DFT results

HSE run on O25Ti12 in Cm finished: computed E_g = 3.90 eV